Relaxed structures from a DFT study of AlH(CH3)2 adsorbed on Al-terminated RuAl(100) precovered with 1.9 dmbd per nm²

They can include metastable forms and reference structures, such as a clean host or a free molecule. Learned potentials proposed many of the starting structures, and made any amorphous part.

A slab (Al73C20H37Ru54), relaxed in rev-vdW-DF2 with the first 72 atoms held:
184
Lattice="12.6974 0 0 0 12.6974 0 0 0 27.5" pbc="T T F"
Al 0 0 6
Al 4.233 0 6
Al 8.465 0 6
Al 2.116 2.116 6
Al 6.349 2.116 6
Al 10.581 2.116 6
Al 0 4.233 6
Al 4.233 4.233 6
Al 8.465 4.233 6
Al 2.116 6.349 6
Al 6.349 6.349 6
Al 10.581 6.349 6
Al 0 8.465 6
Al 4.233 8.465 6
Al 8.465 8.465 6
Al 2.116 10.581 6
Al 6.349 10.581 6
Al 10.581 10.581 6
Ru 2.116 0 7.496
Ru 6.349 0 7.496
Ru 10.581 0 7.496
Ru 0 2.116 7.496
Ru 4.233 2.116 7.496
Ru 8.465 2.116 7.496
Ru 2.116 4.233 7.496
Ru 6.349 4.233 7.496
Ru 10.581 4.233 7.496
Ru 0 6.349 7.496
Ru 4.233 6.349 7.496
Ru 8.465 6.349 7.496
Ru 2.116 8.465 7.496
Ru 6.349 8.465 7.496
Ru 10.581 8.465 7.496
Ru 0 10.581 7.496
Ru 4.233 10.581 7.496
Ru 8.465 10.581 7.496
Al 0 0 8.993
Al 4.233 0 8.993
Al 8.465 0 8.993
Al 2.116 2.116 8.993
Al 6.349 2.116 8.993
Al 10.581 2.116 8.993
Al 0 4.233 8.993
Al 4.233 4.233 8.993
Al 8.465 4.233 8.993
Al 2.116 6.349 8.993
Al 6.349 6.349 8.993
Al 10.581 6.349 8.993
Al 0 8.465 8.993
Al 4.233 8.465 8.993
Al 8.465 8.465 8.993
Al 2.116 10.581 8.993
Al 6.349 10.581 8.993
Al 10.581 10.581 8.993
Ru 2.116 0 10.489
Ru 6.349 0 10.489
Ru 10.581 0 10.489
Ru 0 2.116 10.489
Ru 4.233 2.116 10.489
Ru 8.465 2.116 10.489
Ru 2.116 4.233 10.489
Ru 6.349 4.233 10.489
Ru 10.581 4.233 10.489
Ru 0 6.349 10.489
Ru 4.233 6.349 10.489
Ru 8.465 6.349 10.489
Ru 2.116 8.465 10.489
Ru 6.349 8.465 10.489
Ru 10.581 8.465 10.489
Ru 0 10.581 10.489
Ru 4.233 10.581 10.489
Ru 8.465 10.581 10.489
Al 4.235 4.225 11.947
Al 2.116 6.352 11.94
Al 8.467 12.688 11.922
Al 0.028 0.006 11.988
Al 2.104 2.106 11.97
Al 6.343 2.128 11.957
Al 10.593 2.13 11.971
Al 12.688 4.218 11.974
Al 8.479 4.265 11.977
Al 10.542 6.348 12.004
Al 6.37 6.356 11.984
Al 8.471 8.431 11.998
Al 4.24 8.478 11.959
Al 12.683 8.48 11.975
Al 2.115 10.59 11.969
Al 6.35 10.566 11.972
Al 10.591 10.567 11.977
Al 4.207 12.695 11.963
Ru 6.334 0.009 13.437
Ru 10.602 0.007 13.439
Ru 0.013 6.353 13.447
Ru 4.254 2.096 13.515
Ru 8.461 2.1 13.465
Ru 2.099 4.249 13.48
Ru 6.339 4.194 13.517
Ru 4.189 6.352 13.493
Ru 2.092 8.453 13.497
Ru 4.261 10.606 13.529
Ru 8.475 10.572 13.49
Ru 12.677 10.564 13.546
Ru 2.118 0.002 13.556
Ru 12.663 2.144 13.58
Ru 10.626 4.191 13.552
Ru 6.357 8.508 13.559
Ru 10.602 8.498 13.553
Ru 8.459 6.356 13.753
Al 8.469 12.685 14.649
Al 2.115 2.142 14.743
Al 8.48 4.128 14.743
Al 4.212 4.214 14.731
Al 6.238 6.34 14.742
Al 4.216 8.487 14.742
Al 2.116 10.561 14.743
Al 10.713 6.337 14.823
Al 4.273 0.006 14.889
Al 12.66 0.003 14.878
Al 2.066 6.353 14.863
Al 8.492 8.575 14.9
Al 6.366 2.053 14.989
Al 10.545 2.05 15.015
Al 0.047 4.303 15.028
Al -0.001 8.418 15.004
Al 6.384 10.675 14.986
Al 10.584 10.653 14.996
Al 8.672 6.448 16.421
H 10.377 6.294 16.548
H 8.487 9.409 16.93
C 10.44 1.502 17.028
C 6.236 1.617 17
C 0.403 4.85 16.996
C 0.142 7.893 17.035
C 10.695 11.126 16.996
C 6.409 11.244 16.99
H 9.519 0.896 17.084
H 7.339 11.819 17.137
H 2.964 4.173 17.185
C 1.548 5.796 17.183
H 11.948 7.28 17.223
C 8.46 8.344 17.226
H 0.693 10.634 17.191
C 5.1 0.705 17.295
H 7.207 1.18 17.291
H 3.698 2.337 17.315
C 1.397 7.178 17.273
H 9.711 11.537 17.288
C 5.194 12.017 17.309
C 11.796 12.078 17.329
C 11.641 0.757 17.436
H 12.159 5.264 17.395
H 3.526 7.726 17.427
H 0.878 1.79 17.459
H 2.372 9.081 17.452
H 4.213 10.128 17.537
H 10.295 2.408 17.638
H 6.116 2.563 17.555
H 0.631 3.936 17.554
H 8.194 4.124 17.599
H 3.728 5.736 17.559
H 0.083 8.805 17.641
H 10.841 10.192 17.567
H 6.459 10.344 17.623
H 3.074 11.487 17.573
C 2.814 5.14 17.691
H 2.961 0.794 17.8
H 6.845 5.24 17.841
C 7.945 5.185 17.777
C 2.526 8.043 17.767
H 7.505 8.233 17.767
C 3.878 1.393 17.851
C 4.081 11.166 17.868
C 0.345 11.427 17.873
H 9.289 8.266 17.953
H 1.174 12.127 18.015
C 0.014 1.582 18.115
H 12.295 2.548 18.419
H 2.711 4.914 18.769
H 8.355 5.446 18.768
H 0.135 10.939 18.844
H 4.05 1.658 18.911
H 2.545 8.035 18.873
H 0.399 1.089 19.02
H 4.119 11.166 18.974

A slab (Al73C20H37Ru54), relaxed in rev-vdW-DF2 with the first 72 atoms held:
184
Lattice="12.6974 0 0 0 12.6974 0 0 0 27.5" pbc="T T F"
Al 0 0 6
Al 4.233 0 6
Al 8.465 0 6
Al 2.116 2.116 6
Al 6.349 2.116 6
Al 10.581 2.116 6
Al 0 4.233 6
Al 4.233 4.233 6
Al 8.465 4.233 6
Al 2.116 6.349 6
Al 6.349 6.349 6
Al 10.581 6.349 6
Al 0 8.465 6
Al 4.233 8.465 6
Al 8.465 8.465 6
Al 2.116 10.581 6
Al 6.349 10.581 6
Al 10.581 10.581 6
Ru 2.116 0 7.496
Ru 6.349 0 7.496
Ru 10.581 0 7.496
Ru 0 2.116 7.496
Ru 4.233 2.116 7.496
Ru 8.465 2.116 7.496
Ru 2.116 4.233 7.496
Ru 6.349 4.233 7.496
Ru 10.581 4.233 7.496
Ru 0 6.349 7.496
Ru 4.233 6.349 7.496
Ru 8.465 6.349 7.496
Ru 2.116 8.465 7.496
Ru 6.349 8.465 7.496
Ru 10.581 8.465 7.496
Ru 0 10.581 7.496
Ru 4.233 10.581 7.496
Ru 8.465 10.581 7.496
Al 0 0 8.993
Al 4.233 0 8.993
Al 8.465 0 8.993
Al 2.116 2.116 8.993
Al 6.349 2.116 8.993
Al 10.581 2.116 8.993
Al 0 4.233 8.993
Al 4.233 4.233 8.993
Al 8.465 4.233 8.993
Al 2.116 6.349 8.993
Al 6.349 6.349 8.993
Al 10.581 6.349 8.993
Al 0 8.465 8.993
Al 4.233 8.465 8.993
Al 8.465 8.465 8.993
Al 2.116 10.581 8.993
Al 6.349 10.581 8.993
Al 10.581 10.581 8.993
Ru 2.116 0 10.489
Ru 6.349 0 10.489
Ru 10.581 0 10.489
Ru 0 2.116 10.489
Ru 4.233 2.116 10.489
Ru 8.465 2.116 10.489
Ru 2.116 4.233 10.489
Ru 6.349 4.233 10.489
Ru 10.581 4.233 10.489
Ru 0 6.349 10.489
Ru 4.233 6.349 10.489
Ru 8.465 6.349 10.489
Ru 2.116 8.465 10.489
Ru 6.349 8.465 10.489
Ru 10.581 8.465 10.489
Ru 0 10.581 10.489
Ru 4.233 10.581 10.489
Ru 8.465 10.581 10.489
Al 2.12 2.097 11.949
Al 2.108 6.364 11.95
Al 4.226 8.458 11.937
Al 0.006 0.002 11.976
Al 4.226 0.013 11.974
Al 6.343 2.118 11.957
Al 10.58 2.123 11.954
Al 4.247 4.217 11.969
Al 12.681 4.234 11.972
Al 8.467 4.266 12.009
Al 6.377 6.338 11.973
Al 10.556 6.34 12.001
Al -0.001 8.48 11.966
Al 8.474 8.451 11.971
Al 2.103 10.578 11.979
Al 6.365 10.589 11.967
Al 10.589 10.566 11.988
Al 8.463 12.691 11.955
Ru 4.233 2.122 13.518
Ru 8.462 2.112 13.483
Ru 12.692 2.131 13.486
Ru 2.118 4.236 13.454
Ru 0.027 6.325 13.495
Ru 4.193 6.314 13.476
Ru 2.118 8.483 13.52
Ru 6.348 8.495 13.471
Ru 10.586 8.476 13.504
Ru 4.233 10.592 13.456
Ru 2.092 12.658 13.524
Ru 6.347 12.667 13.52
Ru 10.602 12.657 13.482
Ru 6.322 4.224 13.56
Ru 10.609 4.235 13.569
Ru 0.017 10.63 13.564
Ru 8.468 10.611 13.55
Ru 8.477 6.338 13.787
Al 2.108 2.101 14.697
Al 6.338 2.082 14.748
Al 10.587 2.082 14.733
Al 6.235 6.382 14.733
Al 0.008 8.474 14.736
Al 4.237 8.461 14.693
Al 8.507 0.017 14.791
Al 8.457 8.558 14.761
Al 8.46 4.113 14.895
Al 2.109 6.333 14.865
Al 10.738 6.371 14.882
Al 4.216 12.676 14.858
Al 12.652 0.054 15.023
Al 0.078 4.235 15.011
Al 4.162 4.226 15.004
Al 2.18 10.599 15.031
Al 6.296 10.579 14.991
Al 10.605 10.562 15.041
Al 8.668 6.214 16.444
H 10.402 6.329 16.61
H 8.379 3.249 16.916
C 3.658 4.391 17.007
C 0.584 4.454 17.018
C 5.758 10.642 16.989
C 2.722 10.821 17.019
C 12.386 0.262 17.051
H 2.14 0.849 17.12
C 10.812 10.525 17.085
C 8.352 4.312 17.224
H 5.16 9.733 17.165
H 11.898 10.377 17.236
H 6.893 0.251 17.293
H 0.18 1.209 17.326
H 1.076 3.512 17.316
H 3.114 3.466 17.254
C 1.451 5.642 17.256
C 2.845 5.606 17.261
H 4.639 6.809 17.285
H 3.211 9.874 17.302
C 5.018 11.885 17.272
C 3.63 11.985 17.263
H 12.387 6.896 17.375
H 5.498 1.331 17.506
H 10.781 2.39 17.5
H 1.202 7.821 17.543
H 10.301 9.632 17.483
H 0.283 12.139 17.488
C 11.012 0.246 17.614
H 4.583 4.42 17.609
H 12.348 4.55 17.598
H 3.172 7.757 17.633
H 8.158 8.532 17.605
H 6.66 10.579 17.612
H 1.816 10.919 17.639
C 5.891 0.331 17.741
H 7.363 4.444 17.695
C 10.309 11.773 17.712
C 2.952 0.529 17.79
C 3.65 6.778 17.772
C 0.715 6.862 17.772
C 7.95 7.468 17.809
H 3.626 1.379 17.94
H 6.856 7.381 17.922
H 9.129 4.365 18.009
H 8.351 10.956 18.093
C 10.547 1.557 18.193
H 9.471 1.596 18.407
C 9.09 11.612 18.574
H 2.47 0.301 18.757
H 6.023 0.276 18.837
H 8.407 7.238 18.788
H 8.595 12.552 18.845
H 3.833 6.653 18.856
H 0.626 6.798 18.872
H 11.092 1.797 19.126
H 9.376 11.104 19.515

A slab (Al73C20H37Ru54), relaxed in rev-vdW-DF2 with the first 72 atoms held:
184
Lattice="12.6974 0 0 0 12.6974 0 0 0 27.5" pbc="T T F"
Al 0 0 6
Al 4.233 0 6
Al 8.465 0 6
Al 2.116 2.116 6
Al 6.349 2.116 6
Al 10.581 2.116 6
Al 0 4.233 6
Al 4.233 4.233 6
Al 8.465 4.233 6
Al 2.116 6.349 6
Al 6.349 6.349 6
Al 10.581 6.349 6
Al 0 8.465 6
Al 4.233 8.465 6
Al 8.465 8.465 6
Al 2.116 10.581 6
Al 6.349 10.581 6
Al 10.581 10.581 6
Ru 2.116 0 7.496
Ru 6.349 0 7.496
Ru 10.581 0 7.496
Ru 0 2.116 7.496
Ru 4.233 2.116 7.496
Ru 8.465 2.116 7.496
Ru 2.116 4.233 7.496
Ru 6.349 4.233 7.496
Ru 10.581 4.233 7.496
Ru 0 6.349 7.496
Ru 4.233 6.349 7.496
Ru 8.465 6.349 7.496
Ru 2.116 8.465 7.496
Ru 6.349 8.465 7.496
Ru 10.581 8.465 7.496
Ru 0 10.581 7.496
Ru 4.233 10.581 7.496
Ru 8.465 10.581 7.496
Al 0 0 8.993
Al 4.233 0 8.993
Al 8.465 0 8.993
Al 2.116 2.116 8.993
Al 6.349 2.116 8.993
Al 10.581 2.116 8.993
Al 0 4.233 8.993
Al 4.233 4.233 8.993
Al 8.465 4.233 8.993
Al 2.116 6.349 8.993
Al 6.349 6.349 8.993
Al 10.581 6.349 8.993
Al 0 8.465 8.993
Al 4.233 8.465 8.993
Al 8.465 8.465 8.993
Al 2.116 10.581 8.993
Al 6.349 10.581 8.993
Al 10.581 10.581 8.993
Ru 2.116 0 10.489
Ru 6.349 0 10.489
Ru 10.581 0 10.489
Ru 0 2.116 10.489
Ru 4.233 2.116 10.489
Ru 8.465 2.116 10.489
Ru 2.116 4.233 10.489
Ru 6.349 4.233 10.489
Ru 10.581 4.233 10.489
Ru 0 6.349 10.489
Ru 4.233 6.349 10.489
Ru 8.465 6.349 10.489
Ru 2.116 8.465 10.489
Ru 6.349 8.465 10.489
Ru 10.581 8.465 10.489
Ru 0 10.581 10.489
Ru 4.233 10.581 10.489
Ru 8.465 10.581 10.489
Al 2.117 10.583 11.925
Al 4.24 0.012 11.97
Al 12.691 0.011 11.969
Al 2.118 2.141 11.985
Al 6.336 2.108 11.964
Al 10.593 2.116 11.969
Al 0.003 4.232 11.968
Al 4.224 4.227 11.963
Al 8.469 4.264 11.963
Al 2.111 6.326 11.954
Al 6.369 6.349 11.982
Al 10.56 6.348 12.007
Al 8.469 8.435 12.012
Al 4.253 8.469 11.97
Al 12.678 8.465 11.974
Al 6.354 10.577 11.954
Al 10.576 10.575 11.956
Al 8.465 12.684 11.961
Ru 2.119 0.022 13.44
Ru 8.465 2.079 13.445
Ru 2.12 8.452 13.438
Ru 6.321 0.024 13.519
Ru 10.609 0.026 13.521
Ru 12.669 2.093 13.544
Ru 2.12 4.236 13.543
Ru 6.341 4.188 13.493
Ru 10.585 4.205 13.514
Ru 0.03 6.379 13.524
Ru 4.188 6.377 13.511
Ru 0 10.593 13.477
Ru 4.236 10.594 13.481
Ru 8.466 10.598 13.498
Ru 4.261 2.09 13.557
Ru 6.327 8.469 13.553
Ru 10.61 8.457 13.561
Ru 8.473 6.362 13.798
Al 2.116 10.588 14.649
Al 8.459 4.119 14.722
Al 6.236 6.317 14.749
Al 6.33 10.612 14.737
Al 10.605 10.602 14.732
Al 8.468 0.006 14.844
Al 4.24 4.226 14.756
Al 12.694 4.227 14.752
Al 2.117 2.088 14.86
Al 10.731 6.323 14.894
Al 2.105 6.391 14.898
Al 8.469 8.596 14.893
Al 0.068 0.001 14.991
Al 6.412 2.062 15.02
Al 10.517 2.074 15.021
Al 0.069 8.506 14.994
Al 4.172 8.511 14.983
Al 4.163 12.692 15
Al 8.656 6.511 16.455
H 10.391 6.347 16.62
H 8.557 9.519 16.848
C 3.62 0.091 17.009
C 0.582 0.177 16.987
C 6.93 1.781 17.012
C 9.969 1.824 17.021
C 0.599 8.5 16.995
C 3.676 8.518 16.988
H 6.149 11.862 17.049
H 12.468 2.71 17.134
H 10.783 11.875 17.055
H 4.322 2.891 17.188
C 8.465 8.47 17.181
H 1.103 9.468 17.163
H 3.164 9.479 17.17
H 3.042 11.862 17.17
C 7.771 0.58 17.253
C 9.161 0.601 17.264
C 2.831 1.302 17.32
C 1.445 1.356 17.253
H 7.44 2.707 17.321
H 9.408 2.74 17.269
C 2.845 7.346 17.342
H 1.075 11.927 17.266
H 12.517 5.908 17.398
H 4.643 6.16 17.404
C 1.452 7.342 17.363
H 12.372 0.272 17.597
H 6.011 1.693 17.602
H 1.274 3.51 17.585
H 4.61 8.517 17.578
H 12.371 8.499 17.597
H 4.501 0.048 17.659
H 10.858 1.796 17.664
C 0.7 2.587 17.708
H 3.188 5.21 17.745
H 7.499 8.416 17.71
C 6.997 12.069 17.724
H 6.841 5.128 17.786
H 7.582 11.15 17.816
C 9.962 12.115 17.753
C 3.62 2.441 17.915
C 7.887 5.441 17.943
C 3.653 6.192 17.889
H 9.284 8.364 17.917
H 9.383 11.203 17.918
C 0.682 6.219 18.012
H 8.472 4.526 18.134
H 1.285 5.337 18.243
H 2.998 3.238 18.329
H 4.239 2.052 18.74
H 6.555 12.283 18.714
H 10.445 12.377 18.712
H 0.411 2.498 18.772
H 7.92 6.041 18.868
H 3.831 6.329 18.972
H 0.262 6.588 18.965

A slab (Al73C20H37Ru54), relaxed in rev-vdW-DF2 with the first 72 atoms held:
184
Lattice="12.6974 0 0 0 12.6974 0 0 0 27.5" pbc="T T F"
Al 0 0 6
Al 4.233 0 6
Al 8.465 0 6
Al 2.116 2.116 6
Al 6.349 2.116 6
Al 10.581 2.116 6
Al 0 4.233 6
Al 4.233 4.233 6
Al 8.465 4.233 6
Al 2.116 6.349 6
Al 6.349 6.349 6
Al 10.581 6.349 6
Al 0 8.465 6
Al 4.233 8.465 6
Al 8.465 8.465 6
Al 2.116 10.581 6
Al 6.349 10.581 6
Al 10.581 10.581 6
Ru 2.116 0 7.496
Ru 6.349 0 7.496
Ru 10.581 0 7.496
Ru 0 2.116 7.496
Ru 4.233 2.116 7.496
Ru 8.465 2.116 7.496
Ru 2.116 4.233 7.496
Ru 6.349 4.233 7.496
Ru 10.581 4.233 7.496
Ru 0 6.349 7.496
Ru 4.233 6.349 7.496
Ru 8.465 6.349 7.496
Ru 2.116 8.465 7.496
Ru 6.349 8.465 7.496
Ru 10.581 8.465 7.496
Ru 0 10.581 7.496
Ru 4.233 10.581 7.496
Ru 8.465 10.581 7.496
Al 0 0 8.993
Al 4.233 0 8.993
Al 8.465 0 8.993
Al 2.116 2.116 8.993
Al 6.349 2.116 8.993
Al 10.581 2.116 8.993
Al 0 4.233 8.993
Al 4.233 4.233 8.993
Al 8.465 4.233 8.993
Al 2.116 6.349 8.993
Al 6.349 6.349 8.993
Al 10.581 6.349 8.993
Al 0 8.465 8.993
Al 4.233 8.465 8.993
Al 8.465 8.465 8.993
Al 2.116 10.581 8.993
Al 6.349 10.581 8.993
Al 10.581 10.581 8.993
Ru 2.116 0 10.489
Ru 6.349 0 10.489
Ru 10.581 0 10.489
Ru 0 2.116 10.489
Ru 4.233 2.116 10.489
Ru 8.465 2.116 10.489
Ru 2.116 4.233 10.489
Ru 6.349 4.233 10.489
Ru 10.581 4.233 10.489
Ru 0 6.349 10.489
Ru 4.233 6.349 10.489
Ru 8.465 6.349 10.489
Ru 2.116 8.465 10.489
Ru 6.349 8.465 10.489
Ru 10.581 8.465 10.489
Ru 0 10.581 10.489
Ru 4.233 10.581 10.489
Ru 8.465 10.581 10.489
Al 4.227 4.223 11.944
Al 0.014 0.003 11.969
Al 8.472 -0.001 11.977
Al 2.098 2.129 11.971
Al 6.349 2.113 11.952
Al 10.586 2.117 11.974
Al 8.475 4.243 11.955
Al 12.692 4.23 11.968
Al 2.102 6.339 11.97
Al 6.354 6.354 11.965
Al 10.578 6.355 11.988
Al 4.234 8.479 11.963
Al 8.469 8.46 11.967
Al 12.69 8.472 11.971
Al 2.106 10.569 11.958
Al 6.348 10.58 11.963
Al 10.581 10.583 11.973
Al 4.253 12.682 11.973
Ru 2.14 0.006 13.463
Ru 10.634 0.01 13.515
Ru 4.219 2.085 13.493
Ru 8.483 2.107 13.486
Ru 12.672 2.084 13.544
Ru 2.109 4.239 13.522
Ru 10.579 4.202 13.539
Ru 6.352 4.266 13.495
Ru 4.224 6.355 13.465
Ru 2.129 8.428 13.502
Ru 6.328 8.432 13.521
Ru 4.233 10.578 13.537
Ru 8.488 10.6 13.501
Ru 6.343 12.696 13.547
Ru 0.024 6.352 13.556
Ru 8.425 6.352 13.563
Ru 10.58 8.509 13.559
Ru 12.648 10.631 13.553
Al 6.352 2.139 14.715
Al 4.232 4.219 14.696
Al 2.097 10.568 14.702
Al 6.367 10.56 14.741
Al 0.002 4.205 14.767
Al 8.456 4.211 14.76
Al 10.577 6.352 14.755
Al 0.02 8.499 14.766
Al 8.444 8.491 14.764
Al 8.495 0.013 14.854
Al 2.117 2.102 14.857
Al 4.22 8.438 14.883
Al 0.126 0.033 15.021
Al 10.549 2.055 15.021
Al 2.173 6.338 15.006
Al 6.255 6.349 15.025
Al 10.544 10.677 15.049
Al 4.208 12.693 14.986
C 3.837 0.138 17.023
C 0.811 0.252 17.022
C 10.191 1.666 17.024
C 5.685 6.431 17.018
C 2.602 6.475 17.018
C 10.292 11.249 17.03
C 9.022 0.775 17.233
C 1.688 1.45 17.234
H 5.152 5.486 17.216
H 1.319 11.986 17.202
C 9.076 12.079 17.244
C 3.076 1.36 17.304
H 4.897 2.523 17.301
H 7.725 2.505 17.292
H 12.664 2.765 17.294
H 3.102 5.531 17.287
C 4.847 7.631 17.292
C 3.456 7.653 17.297
H 1.71 8.933 17.345
H 11.214 11.785 17.28
H 3.286 11.914 17.267
H 11.101 1.215 17.432
H 6.659 8.761 17.441
H 7.973 10.251 17.377
H 6.912 11.679 17.437
H 6.837 0.968 17.47
H 10.031 2.625 17.546
H 4.792 0.132 17.572
H 12.599 0.334 17.648
H 3.448 3.5 17.647
H 1.494 3.614 17.621
H 1.657 6.543 17.582
H 5.214 9.785 17.608
C 7.776 1.486 17.711
H 6.587 6.448 17.652
H 3.221 9.809 17.692
H 10.25 10.347 17.664
C 7.894 11.284 17.739
C 3.91 2.515 17.791
C 0.956 2.667 17.768
C 5.636 8.796 17.837
C 2.701 8.85 17.82
H 7.816 1.598 18.811
H 7.906 11.242 18.844
H 4.091 2.393 18.875
H 0.777 2.554 18.853
H 2.51 8.726 18.901
H 5.711 8.717 18.938
H 0.351 10.503 19.064
Al 0.511 12.012 19.595
H 10.674 12.667 19.668
H 3.117 12.156 19.789
C 11.584 0.246 20.223
H 11.668 1.344 20.206
H 2.372 0.995 20.289
C 2.253 12.597 20.307
H 11.416 12.658 21.278
H 2.32 12.292 21.367

A slab (Al73C20H37Ru54), relaxed in rev-vdW-DF2 with the first 72 atoms held:
184
Lattice="12.6974 0 0 0 12.6974 0 0 0 32.5" pbc="T T F"
Al 0 0 6
Al 4.233 0 6
Al 8.465 0 6
Al 2.116 2.116 6
Al 6.349 2.116 6
Al 10.581 2.116 6
Al 0 4.233 6
Al 4.233 4.233 6
Al 8.465 4.233 6
Al 2.116 6.349 6
Al 6.349 6.349 6
Al 10.581 6.349 6
Al 0 8.465 6
Al 4.233 8.465 6
Al 8.465 8.465 6
Al 2.116 10.581 6
Al 6.349 10.581 6
Al 10.581 10.581 6
Ru 2.116 0 7.496
Ru 6.349 0 7.496
Ru 10.581 0 7.496
Ru 0 2.116 7.496
Ru 4.233 2.116 7.496
Ru 8.465 2.116 7.496
Ru 2.116 4.233 7.496
Ru 6.349 4.233 7.496
Ru 10.581 4.233 7.496
Ru 0 6.349 7.496
Ru 4.233 6.349 7.496
Ru 8.465 6.349 7.496
Ru 2.116 8.465 7.496
Ru 6.349 8.465 7.496
Ru 10.581 8.465 7.496
Ru 0 10.581 7.496
Ru 4.233 10.581 7.496
Ru 8.465 10.581 7.496
Al 0 0 8.993
Al 4.233 0 8.993
Al 8.465 0 8.993
Al 2.116 2.116 8.993
Al 6.349 2.116 8.993
Al 10.581 2.116 8.993
Al 0 4.233 8.993
Al 4.233 4.233 8.993
Al 8.465 4.233 8.993
Al 2.116 6.349 8.993
Al 6.349 6.349 8.993
Al 10.581 6.349 8.993
Al 0 8.465 8.993
Al 4.233 8.465 8.993
Al 8.465 8.465 8.993
Al 2.116 10.581 8.993
Al 6.349 10.581 8.993
Al 10.581 10.581 8.993
Ru 2.116 0 10.489
Ru 6.349 0 10.489
Ru 10.581 0 10.489
Ru 0 2.116 10.489
Ru 4.233 2.116 10.489
Ru 8.465 2.116 10.489
Ru 2.116 4.233 10.489
Ru 6.349 4.233 10.489
Ru 10.581 4.233 10.489
Ru 0 6.349 10.489
Ru 4.233 6.349 10.489
Ru 8.465 6.349 10.489
Ru 2.116 8.465 10.489
Ru 6.349 8.465 10.489
Ru 10.581 8.465 10.489
Ru 0 10.581 10.489
Ru 4.233 10.581 10.489
Ru 8.465 10.581 10.489
Al 4.228 4.223 11.944
Al 0.013 0.003 11.969
Al 8.472 -0.001 11.977
Al 2.099 2.13 11.971
Al 6.349 2.113 11.953
Al 10.585 2.117 11.974
Al 8.476 4.243 11.956
Al 12.692 4.231 11.968
Al 2.103 6.339 11.972
Al 6.354 6.355 11.966
Al 10.578 6.354 11.989
Al 4.235 8.478 11.964
Al 8.469 8.459 11.967
Al 12.689 8.471 11.97
Al 2.106 10.568 11.957
Al 6.348 10.58 11.964
Al 10.58 10.583 11.973
Al 4.254 12.682 11.972
Ru 2.141 0.007 13.459
Ru 10.634 0.009 13.515
Ru 4.218 2.084 13.495
Ru 8.484 2.107 13.49
Ru 12.672 2.083 13.541
Ru 2.11 4.238 13.524
Ru 10.58 4.201 13.541
Ru 6.353 4.266 13.496
Ru 4.224 6.354 13.468
Ru 2.128 8.429 13.502
Ru 6.329 8.433 13.522
Ru 4.233 10.58 13.538
Ru 8.489 10.6 13.503
Ru 12.648 10.631 13.549
Ru 6.344 12.696 13.548
Ru 0.025 6.351 13.556
Ru 8.425 6.352 13.565
Ru 10.579 8.509 13.559
Al 6.351 2.14 14.715
Al 4.233 4.218 14.697
Al 2.095 10.571 14.7
Al 6.367 10.56 14.74
Al 0.003 4.202 14.768
Al 8.456 4.211 14.762
Al 10.578 6.352 14.755
Al 0.02 8.499 14.762
Al 8.444 8.491 14.765
Al 8.496 0.012 14.852
Al 2.116 2.098 14.86
Al 4.219 8.439 14.879
Al 0.122 0.031 15.033
Al 10.552 2.051 15.024
Al 2.173 6.339 15.007
Al 6.254 6.35 15.027
Al 4.207 12.693 14.991
Al 10.547 10.681 15.052
C 3.851 0.149 17.033
C 0.814 0.21 16.994
C 10.224 1.638 17.035
C 5.68 6.427 17.025
C 2.596 6.482 17.021
C 10.286 11.229 17.046
C 9.041 0.768 17.242
C 1.674 1.418 17.224
H 12.655 2.741 17.241
H 5.145 5.481 17.214
H 1.373 11.972 17.175
C 9.076 12.072 17.25
C 3.064 1.359 17.303
H 7.78 2.523 17.301
H 3.088 5.536 17.298
C 4.847 7.628 17.307
C 3.457 7.655 17.305
H 1.723 8.947 17.341
H 7.928 10.269 17.324
H 11.212 11.746 17.328
H 3.32 11.918 17.294
H 6.857 1.004 17.443
H 11.139 1.159 17.399
H 4.883 2.527 17.354
H 6.67 8.737 17.474
H 6.904 11.719 17.452
H 4.812 0.173 17.569
H 10.093 2.593 17.57
H 3.418 3.511 17.592
H 1.649 6.554 17.583
H 5.237 9.782 17.587
H 12.695 0.227 17.733
C 7.802 1.499 17.709
H 1.467 3.569 17.689
H 6.586 6.437 17.657
H 3.238 9.812 17.707
H 10.208 10.31 17.651
C 7.879 11.289 17.728
C 3.873 2.532 17.795
C 0.92 2.619 17.762
C 2.708 8.858 17.83
C 5.639 8.792 17.85
H 7.82 1.595 18.811
H 0.677 2.453 18.828
H 7.898 11.2 18.83
H 4.001 2.455 18.891
H 2.515 8.728 18.911
H 5.689 8.743 18.954
H 4.679 5.983 19.862
H 3.265 6.655 20.658
C 4.214 6.127 20.852
H 3.971 5.133 21.256
H 5.723 8.684 21.603
Al 5.397 7.17 22.016
H 7.163 5.884 23.328
C 6.236 6.412 23.616
H 5.602 5.669 24.123
H 6.526 7.178 24.349
